DFT results

* single adsorbed Hf atom on θ-TaN(0001) bearing a full NH layer at the next N positions: rev-vdW-DF2 (remark: it has partly or wholly broken a bond of the surface; an idealized termination) d_min(adatom–H) at the lowest-energy adsorption site 1.92 Å, height above the topmost atom of the clean surface at the most stable adsorption site 0.24 Å, Bader charge at the most stable site 2.09 e, unsigned Hirshfeld spin moment of the adatom in its ground-state adsorption site 0.00 μB